Simulation summary

OH-terminated amorphous SiO₂ (4.1 OH nm⁻²), etch step (*O)2Si(OH)2 + HCOOH(g) → (*O)Si(OCHO)(OH)2 + *OH (HCOOH breaking the Si-O back bond; once the site has reacted with 1 H2O), at the silicon atom originally bound to oxygen at 1.61, 1.63, 1.63 and 1.63 Å, with the 1.63 Å bond being cleaved, 1.45 nm² slab model / r²SCAN+rVV10 (remark: this method missed its lab check on barriers; one patch of a glass that a learned potential made; one site of one small amorphous model; the surface is metastable, as it has a lower form) / activation barrier (from the adsorbed state): 1.40 eV / transition-state energy (relative to the separated reactants): 0.52 eV / reverse barrier: 0.55 eV
Si(100)-(2×1):Cl with one Cl on each dimer atom, etch step (*Si)2SiCl2 + Cl2(g) → (*Si)SiCl3 + *SiCl (Cl2 breaking the Si-Si back bond; once the site has reacted with 1 Cl2), surface unit cell of 1.18 nm² / r²SCAN+rVV10 (remark: this method missed its lab check on barriers; a lower path may exist; includes the strain of a crowded layer) / activation barrier (from the adsorbed state): 0.63 eV / transition-state energy (relative to the separated reactants): 0.41 eV / reverse barrier: 3.17 eV / overall barrier (largest rise from any state to a later one): 0.63 eV
H-terminated Si₀.₅Ge₀.₅(100)-(2×1) surface with one H per dimer atom, etch step (*Ge)2(*SiH)GeH + H2O(g) → (*Ge)(*SiH)GeH(OH) + *GeH (H2O breaking the Ge-Ge back bond), surface unit cell of 1.22 nm² / rev-vdW-DF2//r²SCAN+rVV10 (remark: r2SCAN+rVV10 missed its lab check on barriers; one random arrangement of the alloy) / activation barrier (from the adsorbed state): 1.58 eV / transition-state energy (relative to the separated reactants): 1.37 eV / reverse barrier: 0.67 eV / overall barrier (largest rise from any state to a later one): 1.58 eV